## amorphous GeSe2, one NH3 molecule, at one cell's lowest site, centred 2.62 Å from the nearest atom of the undisturbed glass, closest contact N to Ge 2.25 Å, at rest
r²SCAN+rVV10 results
remark: a learned potential made the glass
7th highest harmonic vibrational wavenumber of the guest in the rigid glass: 640 cm⁻¹
8th highest harmonic vibrational wavenumber of the guest in the rigid glass: 610 cm⁻¹
9th highest harmonic vibrational wavenumber of the guest in the rigid glass: 310 cm⁻¹
10th highest harmonic vibrational wavenumber of the guest in the rigid glass: 220 cm⁻¹
11th highest harmonic vibrational wavenumber of the guest in the rigid glass: 210 cm⁻¹
12th highest harmonic vibrational wavenumber of the guest in the rigid glass: 170 cm⁻¹

## amorphous Na2Si2O5 network, one H2O molecule, solute at rest in its lowest-energy site in one amorphous cell, centred 2.34 Å from the nearest atom of the solute-free host, minimum solute–host separation r(H–O) = 1.58 Å
r²SCAN+rVV10 results
remark: a learned potential made the glass; for the intact gas, which may also react with the glass
7th highest harmonic vibrational wavenumber of the guest in the rigid glass: 310 cm⁻¹
8th highest harmonic vibrational wavenumber of the guest in the rigid glass: 250 cm⁻¹
9th highest harmonic vibrational wavenumber of the guest in the rigid glass: 160 cm⁻¹

## amorphous As2Se3 network, one CO2 molecule, at the TS, bottleneck of one cell, d(center–nearest atom) = 2.23 Å in the unperturbed host, guest–host d_min = 2.92 Å for C···As
r²SCAN+rVV10 results
remark: a learned potential made the glass; a lower path may be missing
harmonic vibrational frequency of the guest's highest mode with the glass atoms frozen: 2380 cm⁻¹
2nd highest guest harmonic frequency in the frozen-host approximation: 1340 cm⁻¹
3rd highest harmonic frequency from the guest-only partial Hessian: 590 cm⁻¹
4th highest harmonic vibrational wavenumber of the guest in the rigid glass: 510 cm⁻¹
5th highest harmonic vibrational wavenumber of the guest in the rigid glass: 190 cm⁻¹
6th highest harmonic vibrational wavenumber of the guest in the rigid glass: 180 cm⁻¹

## amorphous HfAl2O5, one Ne atom, at one cell's lowest site, centred 2.25 Å from the nearest atom of the undisturbed glass, closest contact Ne to O 2.41 Å, at rest
r²SCAN+rVV10 results
remark: a learned potential made the glass
harmonic vibrational frequency of the guest's highest mode with the glass atoms frozen: 270 cm⁻¹
2nd highest guest harmonic frequency in the frozen-host approximation: 200 cm⁻¹
3rd highest harmonic frequency from the guest-only partial Hessian: 130 cm⁻¹

## amorphous TiSi2O6 network, one He atom, solute at rest in its lowest-energy site in one amorphous cell, centred 2.76 Å from the nearest atom of the solute-free host, minimum solute–host separation r(He–O) = 2.84 Å
r²SCAN+rVV10 results
remark: a learned potential made the glass; bonds of the glass change; counted from a lower form of the glass
harmonic vibrational frequency of the guest's highest mode with the glass atoms frozen: 180 cm⁻¹
2nd highest guest harmonic frequency in the frozen-host approximation: 90 cm⁻¹
3rd highest harmonic frequency from the guest-only partial Hessian: 70 cm⁻¹

## amorphous Sc2O3 network, one Kr atom, at one cell's bottleneck, in a ring of 5 Sc and 5 O atoms, centred 0.7 Å from the nearest atom of the undisturbed glass, closest contact Kr to Sc 2.52 Å, at the transition state
r²SCAN+rVV10 results
remark: a learned potential made the glass; bonds of the glass change; counted from a lower form of the glass; one of the path's saddles is unconfirmed, so the barrier may be too low; a lower path may be missing
harmonic vibrational frequency of the guest's highest mode with the glass atoms frozen: 240 cm⁻¹
2nd highest guest harmonic frequency in the frozen-host approximation: 180 cm⁻¹

## amorphous MgAl2O4 network, one H2 molecule, solute at rest in its lowest-energy site in one amorphous cell, centred 2.37 Å from the nearest atom of the solute-free host, minimum solute–host separation r(H–O) = 2.31 Å
r²SCAN+rVV10 results
remark: a learned potential made the glass
harmonic vibrational frequency of the guest's highest mode with the glass atoms frozen: 4320 cm⁻¹
2nd highest guest harmonic frequency in the frozen-host approximation: 690 cm⁻¹
3rd highest harmonic frequency from the guest-only partial Hessian: 640 cm⁻¹
4th highest harmonic vibrational wavenumber of the guest in the rigid glass: 510 cm⁻¹
5th highest harmonic vibrational wavenumber of the guest in the rigid glass: 410 cm⁻¹
6th highest harmonic vibrational wavenumber of the guest in the rigid glass: 360 cm⁻¹

## amorphous MgSiO3 network, one N2 molecule, at the TS, bottleneck of one cell, d(center–nearest atom) = 1.22 Å in the unperturbed host, guest–host d_min = 2.15 Å for N···Mg
r²SCAN+rVV10 results
remark: a learned potential made the glass; bonds of the glass change; counted from a lower form of the glass
harmonic vibrational frequency of the guest's highest mode with the glass atoms frozen: 2380 cm⁻¹
2nd highest guest harmonic frequency in the frozen-host approximation: 430 cm⁻¹
3rd highest harmonic frequency from the guest-only partial Hessian: 390 cm⁻¹
4th highest harmonic vibrational wavenumber of the guest in the rigid glass: 360 cm⁻¹
5th highest harmonic vibrational wavenumber of the guest in the rigid glass: 260 cm⁻¹

## amorphous GeS2 network, one Xe atom, at the TS, bottleneck of one cell, d(center–nearest atom) = 2.59 Å in the unperturbed host, guest–host d_min = 3.30 Å for Xe···S
r²SCAN+rVV10 results
remark: a learned potential made the glass; the top is approximate, as no saddle converged
harmonic vibrational frequency of the guest's highest mode with the glass atoms frozen: 100 cm⁻¹
2nd highest guest harmonic frequency in the frozen-host approximation: 60 cm⁻¹

## amorphous Si4O5N2 network, one Xe atom, at one cell's bottleneck, in a ring of 8 Si, 1 N and 7 O atoms, centred 1.84 Å from the nearest atom of the undisturbed glass, closest contact Xe to O 2.61 Å, at the transition state
r²SCAN+rVV10 results
remark: a learned potential made the glass
harmonic vibrational frequency of the guest's highest mode with the glass atoms frozen: 200 cm⁻¹
2nd highest guest harmonic frequency in the frozen-host approximation: 150 cm⁻¹

## amorphous Y2Si2O7, one triplet O2 molecule, at one cell's lowest site, centred 2.42 Å from the nearest atom of the undisturbed glass, closest contact O to O 2.53 Å, at rest
r²SCAN+rVV10 results
remark: a learned potential made the glass; the search can miss sites where the gas takes an electron or reacts
harmonic vibrational frequency of the guest's highest mode with the glass atoms frozen: 1570 cm⁻¹
2nd highest guest harmonic frequency in the frozen-host approximation: 250 cm⁻¹
3rd highest harmonic frequency from the guest-only partial Hessian: 230 cm⁻¹
4th highest harmonic vibrational wavenumber of the guest in the rigid glass: 180 cm⁻¹
5th highest harmonic vibrational wavenumber of the guest in the rigid glass: 150 cm⁻¹
6th highest harmonic vibrational wavenumber of the guest in the rigid glass: 110 cm⁻¹

## amorphous ZrSiO4 network, one N2 molecule, solute at rest in its lowest-energy site in one amorphous cell, centred 2.44 Å from the nearest atom of the solute-free host, minimum solute–host separation r(N–O) = 2.52 Å
r²SCAN+rVV10 results
remark: a learned potential made the glass; bonds of the glass change
harmonic vibrational frequency of the guest's highest mode with the glass atoms frozen: 2470 cm⁻¹
2nd highest guest harmonic frequency in the frozen-host approximation: 310 cm⁻¹
3rd highest harmonic frequency from the guest-only partial Hessian: 260 cm⁻¹
4th highest harmonic vibrational wavenumber of the guest in the rigid glass: 160 cm⁻¹
5th highest harmonic vibrational wavenumber of the guest in the rigid glass: 110 cm⁻¹
6th highest harmonic vibrational wavenumber of the guest in the rigid glass: 100 cm⁻¹